First-principles data

bare Al(111), O atom (bonded to 3 Al of the surface) of reacted CO2 (split into O (on Al) and CO (on Al)), coverage 0.91 per nm² by RPBE ΔSCF on r²SCAN+rVV10 geometries (remark: not checked against measurements; other products may be lower) => O 1s binding energy shift relative to O bonded to C in gas-phase CO₂ (work function of the adsorbate-free surface added) -6.47 eV